[DFT (r2SCAN)] AlLuZn2 in Fm-3m, no. 225: resistivity at 300 K = 18 μΩ cm
[DFT-PBEsol] NbNi3 in P6_3/mmc, no. 194: resistivity at 300 K = 25 μΩ cm
[DFT-PBEsol] ScIrBi in F-43m: resistivity at 300 K = 29 μΩ cm
[DFT-PBEsol] Ba3Ge2In2 in Immm, no. 71: resistivity at 300 K = 144 μΩ cm